First-principles data

Hf6MoCo5 (Immm, no. 71) by SevenNet-0 (machine-learned potential) -> lowest optical phonon at the zone centre (negative if imaginary) -52.80 cm⁻¹
Co3Ag3Cu (Cm) by MACE-MPA-0 (machine-learned potential) -> lowest optical phonon at the zone centre (negative if imaginary) 49.36 cm⁻¹
Mn5Pt2PdNi2 (P4/mmm, no. 123) by MACE-MPA-0 (machine-learned potential) -> lowest optical phonon at the zone centre (negative if imaginary) 60.51 cm⁻¹
VCrPt6 (P4/mmm, no. 123) by MACE-MPA-0 (machine-learned potential) -> lowest optical phonon at the zone centre (negative if imaginary) 71.50 cm⁻¹
HfAlGe (Cmcm, no. 63) by PET-OMat-S (machine-learned potential) -> lowest optical phonon at the zone centre (negative if imaginary) 82.83 cm⁻¹
Ni2CuAl5 (P2) by SevenNet-l3i5 (machine-learned potential) -> lowest optical phonon at the zone centre (negative if imaginary) 68.70 cm⁻¹
RbScSSe (R3m, no. 160) by SevenNet-l3i5 (machine-learned potential) -> lowest optical phonon at the zone centre (negative if imaginary) 73.51 cm⁻¹
Sn2HgS3 (I4/mmm, no. 139) by r2SCAN+rVV10 -> lowest optical phonon at the zone centre (negative if imaginary) 32.71 cm⁻¹
C2N2O6S2 (C2/c), at 6 GPa by r2SCAN+D3(BJ) -> lowest optical phonon at the zone centre (negative if imaginary) 83.16 cm⁻¹
AuSbSn (R-3m, no. 166) by PET-OMat-S (machine-learned potential) -> lowest optical phonon at the zone centre (negative if imaginary) 11.90 cm⁻¹
Ag2CdBr2I2 (P1, no. 1) by PBEsol -> lowest optical phonon at the zone centre (negative if imaginary) 28.03 cm⁻¹, mean electronic relative permittivity 4.694, long-wavelength refractive index (mean over directions) 2.167
CdNi3O4 (Pm-3n) by CHGNet 0.3.0 (machine-learned potential) -> lowest optical phonon at the zone centre (negative if imaginary) -128.5 cm⁻¹